4H-SiC, Be_C, lowest-energy configuration for each charge state
functional: DD-r2SCAN
remark: the same atoms are lower as another defect; the spin is unsure; not checked against measurements
lowest principal elastic dipole moment at charge 0 (positive sign: defect expands the lattice): 9.6 eV
median of the three elastic dipole tensor eigenvalues for the defect with charge 0 (positive when the crystal tends to expand): 9.6 eV
largest eigenvalue of the defect force-dipole tensor at charge 0 (positive when the defect expands the lattice): 21.4 eV

InGaZnO4 [No. 10], Pt_Ga, cation-ordered structure, lowest-energy configuration for each charge state
functional: DD-r2SCAN
remark: not checked against measurements
lowest principal value of the elastic dipole tensor for q = -1, EF = E_VBM (positive = expansive): 3.3 eV
median eigenvalue of Pij for q = -1 and EF = Ev (positive = lattice expansion): 8.2 eV
P_max(q = -1, EF = E_VBM), largest eigenvalue of the elastic dipole tensor (positive = expansion): 19.2 eV

alpha-quartz GeO2 [P3121], N on O's site, in its lowest form at each charge
functional: HSE06
remark: the supercell may bias an open shell's anisotropy; not checked against measurements
lowest principal elastic dipole moment at charge 0 (positive sign: defect expands the lattice): -0.4 eV
median of the three elastic dipole tensor eigenvalues for the defect with charge 0 (positive when the crystal tends to expand): 0.0 eV
largest eigenvalue of the defect force-dipole tensor at charge 0 (positive when the defect expands the lattice): 1.6 eV

monoclinic HfO2 [No. 14], Ir_Hf, lowest-energy configuration for each charge state
functional: r2SCAN
remark: not checked against measurements
lowest principal value of the elastic dipole tensor for q = -1, EF = E_VBM (positive = expansive): -6.3 eV
median eigenvalue of Pij for q = -1 and EF = Ev (positive = lattice expansion): 1.9 eV
P_max(q = -1, EF = E_VBM), largest eigenvalue of the elastic dipole tensor (positive = expansion): 7.2 eV

β-Ga2O3 [C2/m], Be on Ga's site next to a vacancy of Ga, in the lowest form on its migration path
functional: r2SCAN
remark: the pair may not be bound; a rival form or path lies close; not checked against measurements
lowest principal value of the elastic dipole tensor for q = -4, EF = E_VBM (positive = expansive): -5.5 eV
median eigenvalue of Pij for q = -4 and EF = Ev (positive = lattice expansion): -2.7 eV
P_max(q = -4, EF = E_VBM), largest eigenvalue of the elastic dipole tensor (positive = expansion): 1.2 eV

wurtzite GaN [No. 186], P_N–F_i complex, lowest-energy configuration for each charge state
functional: r2SCAN
remark: not checked against measurements
lowest principal value of the elastic dipole tensor for q = +1, EF = E_VBM (positive = expansive): 22.1 eV
median eigenvalue of Pij for q = +1 and EF = Ev (positive = lattice expansion): 28.7 eV
P_max(q = +1, EF = E_VBM), largest eigenvalue of the elastic dipole tensor (positive = expansion): 30.6 eV

corundum (Al2O3), Ge_Al–Va_Al complex, at the global minimum of its migration energy profile
functional: PBEsol
remark: a rival form or path lies close; not checked against measurements
lowest principal value of the elastic dipole tensor for q = -2, EF = E_VBM (positive = expansive): 3.6 eV
median eigenvalue of Pij for q = -2 and EF = Ev (positive = lattice expansion): 12.4 eV
P_max(q = -2, EF = E_VBM), largest eigenvalue of the elastic dipole tensor (positive = expansion): 12.4 eV

α-quartz SiO2, Va_Si–Li_i complex, lowest-energy configuration for each charge state
functional: r2SCAN
remark: the supercell may bias an open shell's anisotropy; not checked against measurements
lowest principal value of the elastic dipole tensor for q = -2, EF = E_VBM (positive = expansive): -6.8 eV
median eigenvalue of Pij for q = -2 and EF = Ev (positive = lattice expansion): 3.6 eV
P_max(q = -2, EF = E_VBM), largest eigenvalue of the elastic dipole tensor (positive = expansion): 9.1 eV

beta-Si3N4 [P63/m], C on N's site next to a vacancy of N, in its lowest form at each charge
functional: DD-r2SCAN
remark: the supercell may bias an open shell's anisotropy; not checked against measurements
lowest principal value of the elastic dipole tensor for q = -1, EF = E_VBM (positive = expansive): -9.2 eV
median eigenvalue of Pij for q = -1 and EF = Ev (positive = lattice expansion): 3.9 eV
P_max(q = -1, EF = E_VBM), largest eigenvalue of the elastic dipole tensor (positive = expansion): 10.1 eV

C [Fd-3m], interstitial S, in the lowest form on its migration path
functional: HSE06
remark: the same calculation in r2SCAN missed its lab check
lowest principal elastic dipole moment at charge 0 (positive sign: defect expands the lattice): 24.0 eV
median of the three elastic dipole tensor eigenvalues for the defect with charge 0 (positive when the crystal tends to expand): 34.2 eV
largest eigenvalue of the defect force-dipole tensor at charge 0 (positive when the defect expands the lattice): 88.6 eV

zinc-blende GaP [No. 216], N_i, at the global minimum of its migration energy profile
functional: r2SCAN
remark: not checked against measurements
lowest principal value of the elastic dipole tensor for q = -1, EF = E_VBM (positive = expansive): 2.2 eV
median eigenvalue of Pij for q = -1 and EF = Ev (positive = lattice expansion): 3.6 eV
P_max(q = -1, EF = E_VBM), largest eigenvalue of the elastic dipole tensor (positive = expansion): 11.0 eV

MgO [No. 225], Va_O–Va_O complex, lowest-energy configuration for each charge state
functional: r2SCAN
remark: the pair may not be bound; a doubtful electronic state; not checked against measurements
lowest principal value of the elastic dipole tensor for q = +2, EF = E_VBM (positive = expansive): 6.9 eV
median eigenvalue of Pij for q = +2 and EF = Ev (positive = lattice expansion): 7.4 eV
P_max(q = +2, EF = E_VBM), largest eigenvalue of the elastic dipole tensor (positive = expansion): 7.9 eV

HfZrO4 [Pc], F on O's site, an ordered alloy, in its lowest form at each charge
functional: r2SCAN
remark: the supercell may bias an open shell's anisotropy; not checked against measurements
lowest principal elastic dipole moment at charge 0 (positive sign: defect expands the lattice): 0.7 eV
median of the three elastic dipole tensor eigenvalues for the defect with charge 0 (positive when the crystal tends to expand): 2.7 eV
largest eigenvalue of the defect force-dipole tensor at charge 0 (positive when the defect expands the lattice): 7.7 eV

diamond cubic Si, B_Si–Va_Si complex, at the global minimum of its migration energy profile
functional: PBEsol
remark: a rival form or path lies close; the same calculation in r2SCAN missed its lab check
lowest principal value of the elastic dipole tensor for q = -1, EF = E_VBM (positive = expansive): -17.7 eV
median eigenvalue of Pij for q = -1 and EF = Ev (positive = lattice expansion): -17.7 eV
P_max(q = -1, EF = E_VBM), largest eigenvalue of the elastic dipole tensor (positive = expansion): -10.8 eV

rutile SnO2 [P42/mnm], Y on Sn's site, in its lowest form at each charge
functional: HSE06
remark: the supercell may bias an open shell's anisotropy; not checked against measurements
lowest principal value of the elastic dipole tensor for q = +1, EF = E_VBM (positive = expansive): 6.8 eV
median eigenvalue of Pij for q = +1 and EF = Ev (positive = lattice expansion): 18.6 eV
P_max(q = +1, EF = E_VBM), largest eigenvalue of the elastic dipole tensor (positive = expansion): 20.6 eV

fcc Cu, substitutional vanadium paired with a single vacancy, at the global minimum of its migration energy profile
functional: RPBE
remark: the same calculation in PBEsol missed its lab check
P_min, lowest principal value of the elastic dipole tensor Pij (P > 0 for expansion): -0.5 eV
intermediate principal elastic dipole component (sign convention: positive = expansive): -0.5 eV
elastic dipole tensor, max. principal value (> 0 for expansion): -0.2 eV